{"compound": "Si", "space_group": "Fd-3m", "system": "ordered alloy with B on 1 of 16 Si sites, neutral Si15B cell of symmetry F-43m, in shear on (111) along [11-2], other stresses relaxed", "method": "DFT-r2SCAN", "strain energy (at 1.4% shear strain) [meV/atom]": 0.6, "strain energy (at 3.5% shear strain) [meV/atom]": 3.7, "strain energy (at 7% shear strain) [meV/atom]": 14.6, "strain energy (at 10.5% shear strain) [meV/atom]": 32.5, "strain energy (at 14% shear strain) [meV/atom]": 56.9, "strain energy (at 17.5% shear strain) [meV/atom]": 87.3}
{"compound": "AlN", "space_group": "P6_3mc", "system": "wurtzite structure, in tension along [10-11], other stresses relaxed", "method": "DFT-r2SCAN", "strain energy (at 1% tensile strain) [meV/atom]": 1.0, "strain energy (at 2.5% tensile strain) [meV/atom]": 6.3, "strain energy (at 5% tensile strain) [meV/atom]": 25.0, "strain energy (at 7.5% tensile strain) [meV/atom]": 55.4, "strain energy (at 10% tensile strain) [meV/atom]": 96.6, "strain energy (at 12.5% tensile strain) [meV/atom]": 147.2}